The Y_{Al}–V_{Al} center in 2H-AlN (charge -2, spin 1/2, about Cs symmetry, nucleus: N with 3 Al at 1.80 to 1.82 Å, 3.44 Å from the atom with the most spin, mean of 2 alike) was studied in DFT-HSE06, where its principal ¹⁴N hyperfine value (smallest in size) equals 0.59 MHz, its principal ¹⁴N hyperfine value (middle in size) equals 0.60 MHz, its principal ¹⁴N hyperfine value (largest in size) equals 3.36 MHz and its core-polarization part of the isotropic ¹⁴N hyperfine coupling equals -0.80 MHz.